First-principles data

Ce3Tl5 (Cmcm) by r²SCAN → formation energy per atom -0.45 eV per atom